Simulation summary

NaCuSe (P4/nmm) by RPBE (remark: without LO-TO splitting) -> highest optical phonon frequency at Γ 175 cm⁻¹
Fe$_2$Pt$_3$Ni$_3$ (P4mm) by MACE-MPA-0 (machine-learned potential) (remark: without LO-TO splitting) -> highest optical phonon frequency at Γ 241 cm⁻¹